Relaxed structures from a DFT study of these cases:
- rutile TiO2 with 1 La for Ti and 1 Cl for O in 16 formula units; lowest arrangement found, stress-free
- anatase TiO2 with 1 La for Ti and 1 Cl for O in 16 formula units; lowest arrangement found, stress-free
- α-PbO2-type TiO2 with 1 La for Ti and 1 Cl for O in 16 formula units; lowest arrangement found, stress-free

They can include metastable forms, forms that only their symmetry keeps from distorting, and reference structures, such as a clean host or a free molecule. Many lattices were held, and may come from another functional. Learned potentials proposed many of the starting structures, and made any amorphous part.

A crystal, started in the rutile structure (1 Cl, 1 La, 31 O and 15 Ti atoms), loosely relaxed in PBEsol with the lattice free:
48
Lattice="4.59 4.5078 6.0194 4.5288 4.5833 -6.0303 -4.8928 4.8866 -6.0777" pbc="T T T"
O 0.675 8.483 -10.515
Ti -0.175 9.333 -9.11
La 2.254 11.694 -7.693
Ti -2.483 7.094 -7.57
O 0.687 8.586 -7.64
Ti 2.052 7.06 -7.481
O 1.182 6.091 -6.059
O 2.889 7.896 -6.015
Ti 4.312 9.365 -5.967
O 1.083 10.776 -5.877
O 0.757 3.725 -4.565
O 3.534 5.585 -4.569
Ti 2.231 6.798 -4.495
O 5.085 8.377 -4.538
O 0.472 8.556 -4.55
O 3.398 10.237 -4.529
Cl -1.16 5.804 -4.428
O 5.727 6.027 -3.31
O 5.715 10.664 -3.06
O -1.487 3.199 -3.003
O 1.336 5.923 -2.967
O 2.895 7.868 -2.997
Ti 4.253 9.399 -2.987
O 3.159 3.208 -2.929
Ti 0.138 4.332 -2.82
O 0.147 8.424 -1.65
O -0.883 5.321 -1.55
O 5.209 8.394 -1.608
O 3.694 5.531 -1.503
Ti 2.358 6.725 -1.526
O 3.424 10.199 -1.525
O 0.861 3.623 -1.358
O 1.341 1.351 -0.077
O 3.117 3.205 -0.071
O 2.989 7.862 -0.052
Ti 4.547 9.035 -0.083
O 1.235 6.071 -0.012
Ti 4.544 4.6 0.119
O 7.783 7.822 0.369
Ti 1.883 2.561 1.37
O 3.621 5.593 1.373
Ti 2.086 7.028 1.506
Ti 6.828 6.793 1.561
O 2.943 3.494 2.579
Ti 4.514 4.557 2.921
O 5.909 5.946 3.074
O 3.491 5.499 4.559
Ti 4.472 4.628 5.863

A crystal, started in the rutile structure (LaTi15O31Cl), relaxed in PBEsol with the lattice free:
{"group": "Cm", "cell": {"a": 12.016, "b": 12.868, "c": 9.145, "beta": 130.42}, "sites": [["Cl", "2a", 0.3944, 0.5, 0.2766], ["La", "2a", 0.0027, 0, 0.0277], ["O", "2a", 0.077, 0.5, 0.657], ["O", "2a", 0.0904, 0, 0.688], ["O", "2a", 0.1464, 0.5, 0.294], ["O", "2a", 0.174, 0, 0.3531], ["O", "2a", 0.3201, 0.5, 0.6603], ["O", "2a", 0.3618, 0, 0.7097], ["O", "2a", 0.3947, 0, 0.2939], ["O", "4b", 0.0711, 0.2287, 0.1569], ["O", "4b", 0.1069, 0.4003, 0.9841], ["O", "4b", 0.1151, 0.3457, 0.4842], ["O", "4b", 0.1337, 0.1523, 0.5158], ["O", "4b", 0.1365, 0.2469, 0.7871], ["O", "4b", 0.1386, 0.102, 0.984], ["O", "4b", 0.3156, 0.3961, 0.9477], ["O", "4b", 0.33, 0.2534, 0.1686], ["O", "4b", 0.3699, 0.3484, 0.4957], ["O", "4b", 0.371, 0.1546, 0.4952], ["O", "4b", 0.3729, 0.0994, 0.99], ["O", "4b", 0.3956, 0.2563, 0.7943], ["Ti", "2a", 0.0053, 0.5, 0.0155], ["Ti", "2a", 0.1043, 0.5, 0.4587], ["Ti", "2a", 0.1692, 0, 0.5553], ["Ti", "2a", 0.1933, 0.5, 0.9173], ["Ti", "2a", 0.2371, 0, 0.9675], ["Ti", "2a", 0.3695, 0, 0.4755], ["Ti", "2a", 0.3767, 0.5, 0.5233], ["Ti", "4b", 0.0125, 0.248, 0.5297], ["Ti", "4b", 0.1254, 0.2487, 0.0066], ["Ti", "4b", 0.2662, 0.25, 0.5371], ["Ti", "4b", 0.3685, 0.2531, 0.0022]]}

A crystal, started in the rutile structure (LaTi15O31Cl), relaxed in r2SCAN+rVV10 with the lattice free:
{"group": "Cm", "cell": {"a": 12.074, "b": 12.862, "c": 9.101, "beta": 130.75}, "sites": [["Cl", "2a", 0.3957, 0.5, 0.2773], ["La", "2a", 0.0009, 0, 0.0257], ["O", "2a", 0.0757, 0.5, 0.6554], ["O", "2a", 0.091, 0, 0.6908], ["O", "2a", 0.1449, 0.5, 0.2921], ["O", "2a", 0.1741, 0, 0.3541], ["O", "2a", 0.3207, 0.5, 0.6606], ["O", "2a", 0.3626, 0, 0.7095], ["O", "2a", 0.3931, 0, 0.2894], ["O", "4b", 0.0728, 0.2302, 0.1609], ["O", "4b", 0.1072, 0.4003, 0.9836], ["O", "4b", 0.1142, 0.3459, 0.4827], ["O", "4b", 0.1339, 0.1521, 0.5161], ["O", "4b", 0.1353, 0.2466, 0.7861], ["O", "4b", 0.1395, 0.1025, 0.9865], ["O", "4b", 0.3145, 0.3953, 0.946], ["O", "4b", 0.3325, 0.2535, 0.1729], ["O", "4b", 0.3681, 0.3486, 0.4931], ["O", "4b", 0.3701, 0.1543, 0.4933], ["O", "4b", 0.372, 0.0993, 0.9883], ["O", "4b", 0.3953, 0.2569, 0.7937], ["Ti", "2a", 0.0043, 0.5, 0.0123], ["Ti", "2a", 0.1063, 0.5, 0.4595], ["Ti", "2a", 0.1695, 0, 0.5594], ["Ti", "2a", 0.1937, 0.5, 0.9172], ["Ti", "2a", 0.2454, 0, 0.985], ["Ti", "2a", 0.3677, 0, 0.4752], ["Ti", "2a", 0.3806, 0.5, 0.5266], ["Ti", "4b", 0.01, 0.2479, 0.5253], ["Ti", "4b", 0.1263, 0.2488, 0.0075], ["Ti", "4b", 0.2638, 0.25, 0.5328], ["Ti", "4b", 0.369, 0.2526, 0.0026]]}

A crystal, started in the rutile structure (1 Cl, 1 La, 31 O and 15 Ti atoms), relaxed in LDA with the lattice free:
48
Lattice="4.771 4.7668 5.9361 4.8256 4.8129 -6.0152 -4.4941 4.5367 -5.9725" pbc="T T T"
O 1.073 8.17 -10.206
Cl 1.677 10.647 -9.144
O -1.255 7.603 -9.029
Ti -0.013 8.897 -8.865
Ti -2.151 6.776 -7.578
Ti 2.63 7.071 -7.537
Ti 2.881 11.796 -7.472
O 1.186 8.33 -7.446
O -1.048 7.884 -6.183
O 1.748 10.692 -6.084
Ti 0.336 4.738 -6.019
O 1.671 5.967 -6.045
O -2.728 6.147 -5.982
O 3.587 7.564 -5.977
Ti 0.365 9.377 -6.042
O 3.53 12.452 -5.955
La 4.844 5.014 -5.935
Ti -1.757 7.163 -4.719
O -0.609 5.572 -4.557
O 1.162 8.319 -4.613
O 5.984 8.603 -4.599
O 4.045 10.171 -4.583
Ti 2.55 11.479 -4.596
O 0.998 3.668 -4.508
Ti 2.593 7.009 -4.47
O 3.604 5.454 -4.112
Ti 0.283 9.2 -3.114
Ti 5.111 9.502 -3.071
O 1.718 10.645 -3.066
O -1.395 3.128 -3.004
Ti 0.263 4.741 -3.022
O 1.506 6.054 -2.958
O -1.128 7.76 -3.003
O 3.455 7.843 -3.043
O 6.364 10.796 -3.037
O 1.188 8.326 -1.773
O 5.864 8.486 -1.572
O 4.085 10.215 -1.582
O 1.032 3.702 -1.543
O -0.743 5.448 -1.502
O 3.86 5.584 -1.482
Ti 2.6 7.089 -1.543
O 1.552 6.094 -0.064
Ti 0.347 4.751 -0.036
O 3.287 7.956 -0.014
O 3.865 5.585 1.368
Ti 2.554 7.08 1.473
O 3.778 5.597 4.074

A crystal, started in the columbite structure (1 Cl, 1 La, 31 O and 15 Ti atoms), loosely relaxed in PBEsol with the lattice free:
48
Lattice="4.5424 5.4922 0.0574 4.8308 -5.7311 0.0348 -0.0992 -0.0208 -9.8662" pbc="T T T"
O 3.405 -3.714 -9.502
O 3.154 2.112 -9.451
O 3.57 -0.865 -9.337
O 8.287 -0.886 -9.339
Ti 4.3 0.878 -8.789
Ti 4.747 -4.642 -8.654
Ti 2.085 -1.903 -8.657
Ti 6.984 -1.969 -8.504
O 5.526 1.982 -7.967
O 1.062 -0.671 -7.792
O 6.053 -0.509 -7.763
O 5.883 -3.41 -7.659
O 2.957 -2.642 -7.204
O 3.402 0.683 -7.079
O 8.379 0.36 -6.976
O 3.288 3.432 -6.954
Ti 6.707 1.139 -6.729
La 4.515 -1.374 -6.2
Ti 2.378 1.854 -6.064
Ti 4.608 4.533 -6.072
O 5.668 0.611 -5.289
O 1.066 0.683 -5.281
O 6.265 -2.383 -5.106
O 5.796 3.551 -5.117
Cl 3.535 -3.558 -4.677
O 3.451 2.022 -4.482
O 8.379 -0.872 -4.392
O 3.505 -0.661 -4.194
Ti 4.634 0.869 -3.683
Ti 7.069 -1.944 -3.551
Ti 2.257 -1.839 -3.555
Ti 5.038 -4.999 -3.533
O 6.101 -3.645 -2.781
O 5.77 -0.84 -2.776
O 5.924 1.958 -2.79
O 1.082 -0.666 -2.702
O 3.426 -2.235 -1.959
O 8.294 0.439 -1.991
O 3.324 3.392 -1.96
O 3.593 0.626 -1.943
Ti 2.364 1.744 -1.274
Ti 7.049 1.569 -1.222
Ti 4.791 -1.153 -1.144
Ti 4.541 4.462 -1.021
O 5.672 0.527 -0.407
O 1.066 0.656 -0.357
O 5.801 3.3 -0.374
O 5.986 -2.215 -0.265

A crystal, started in the columbite structure (1 Cl, 1 La, 31 O and 15 Ti atoms), relaxed in PBEsol with the lattice free:
48
Lattice="4.5908 5.436 -0.0842 4.7849 -5.5967 -0.1233 0.2235 -0.0347 -10.0334" pbc="T T T"
O 8.672 -0.913 -9.857
O 3.76 -3.539 -9.789
O 3.959 -0.767 -9.768
O 3.663 1.99 -9.762
Ti 5.155 -4.698 -9.282
Ti 4.943 0.873 -8.985
Ti 7.36 -1.978 -8.93
Ti 2.585 -1.788 -8.829
O 6.21 -3.469 -8.428
O 1.558 -0.513 -8.174
O 6.086 -0.855 -8.087
O 6.174 2.051 -8.068
O 4.097 0.476 -7.426
Cl 8.489 0.439 -7.273
O 3.617 -2.116 -7.153
O 3.54 3.302 -7.184
Ti 4.999 -0.994 -6.551
La 2.275 1.28 -6.309
Ti 6.941 1.976 -6.307
Ti 4.3 4.018 -5.649
O 6.001 -2.173 -5.487
O 5.824 0.647 -5.545
O 6.045 3.336 -5.464
O 0.725 0.226 -5.049
O 3.583 -0.508 -4.744
O 3.734 2.367 -4.663
O 3.523 -3.364 -4.625
O 8.015 -0.717 -4.51
Ti 4.776 0.954 -3.872
Ti 4.589 -4.615 -3.781
Ti 6.788 -1.935 -3.788
Ti 2.535 -1.683 -3.697
O 6.077 -3.594 -3.095
O 5.683 -0.733 -3.028
O 6.039 1.976 -3.033
O 1.125 -0.824 -2.834
O 3.656 0.642 -2.265
O 3.515 -2.148 -2.169
O 8.303 0.482 -2.195
O 3.329 3.336 -2.155
Ti 2.501 1.737 -1.396
Ti 7.1 1.664 -1.389
Ti 4.687 4.341 -1.363
Ti 4.829 -1.054 -1.248
O 6.085 -2.171 -0.63
O 5.805 0.544 -0.568
O 1.143 0.611 -0.623
O 5.963 3.272 -0.519

A crystal, started in the columbite structure (1 Cl, 1 La, 31 O and 15 Ti atoms), loosely relaxed in r2SCAN+rVV10 with the lattice free:
48
Lattice="4.5948 5.4448 -0.087 4.778 -5.5963 -0.1218 0.2245 -0.0306 -10.0531" pbc="T T T"
O 8.663 -0.894 -9.881
O 3.756 -3.526 -9.813
O 3.955 -0.756 -9.792
O 3.665 2 -9.782
Ti 5.15 -4.681 -9.3
Ti 7.363 -1.967 -8.952
Ti 4.947 0.885 -9
Ti 2.586 -1.783 -8.848
O 6.197 -3.453 -8.445
O 1.558 -0.51 -8.194
O 6.092 -0.841 -8.106
O 6.173 2.07 -8.084
O 4.102 0.482 -7.445
Cl 8.495 0.459 -7.29
O 3.62 -2.107 -7.171
O 3.555 3.309 -7.204
Ti 4.999 -0.994 -6.567
La 2.268 1.276 -6.321
Ti 6.936 1.98 -6.317
Ti 4.304 4.024 -5.665
O 5.825 0.658 -5.554
O 5.995 -2.167 -5.495
O 6.052 3.349 -5.482
O 0.727 0.221 -5.046
O 3.585 -0.504 -4.748
O 3.736 2.377 -4.666
O 3.52 -3.358 -4.633
O 8.006 -0.707 -4.529
Ti 4.775 0.96 -3.872
Ti 4.581 -4.614 -3.784
Ti 6.791 -1.927 -3.796
Ti 2.535 -1.678 -3.703
O 6.069 -3.586 -3.102
O 5.688 -0.726 -3.031
O 6.034 1.988 -3.037
O 1.12 -0.82 -2.836
O 3.652 0.64 -2.267
O 3.516 -2.15 -2.178
O 8.296 0.489 -2.202
O 3.334 3.335 -2.16
Ti 2.496 1.739 -1.398
Ti 7.091 1.669 -1.392
Ti 4.688 4.348 -1.368
Ti 4.822 -1.053 -1.252
O 6.078 -2.174 -0.633
O 5.809 0.545 -0.566
O 1.144 0.61 -0.621
O 5.959 3.275 -0.524

A crystal, started in the columbite structure (1 Cl, 1 La, 31 O and 15 Ti atoms), loosely relaxed in LDA with the lattice free:
48
Lattice="4.5691 5.3927 -0.0812 4.7196 -5.5161 -0.1221 0.2186 -0.0354 -9.9563" pbc="T T T"
O 8.583 -0.87 -9.783
O 3.695 -3.478 -9.692
O 3.914 -0.749 -9.696
O 3.638 1.981 -9.682
Ti 5.092 -4.639 -9.199
Ti 7.279 -1.929 -8.866
Ti 4.922 0.865 -8.902
Ti 2.566 -1.773 -8.768
O 6.126 -3.394 -8.366
O 1.532 -0.498 -8.108
O 6.014 -0.804 -8.03
O 6.123 2.05 -8.004
O 4.048 0.489 -7.367
Cl 8.406 0.453 -7.215
O 3.571 -2.086 -7.094
O 3.515 3.27 -7.135
Ti 4.93 -0.956 -6.475
La 2.246 1.279 -6.26
Ti 6.893 1.983 -6.252
Ti 4.264 3.996 -5.61
O 5.771 0.661 -5.5
O 5.941 -2.133 -5.447
O 5.994 3.325 -5.41
O 0.713 0.224 -5.016
O 3.562 -0.496 -4.736
O 3.477 -3.306 -4.585
O 3.692 2.366 -4.617
O 7.928 -0.661 -4.473
Ti 6.742 -1.907 -3.763
Ti 4.741 0.954 -3.835
Ti 4.542 -4.556 -3.736
Ti 2.506 -1.656 -3.675
O 6.01 -3.537 -3.064
O 5.633 -0.703 -3.013
O 5.994 1.99 -3.011
O 1.102 -0.792 -2.821
O 3.628 0.631 -2.25
O 3.478 -2.119 -2.153
O 8.235 0.498 -2.159
O 3.318 3.304 -2.145
Ti 2.478 1.728 -1.36
Ti 7.032 1.687 -1.368
Ti 4.644 4.319 -1.355
Ti 4.774 -1.017 -1.256
O 6.032 -2.138 -0.642
O 1.141 0.6 -0.615
O 5.757 0.554 -0.568
O 5.925 3.256 -0.518
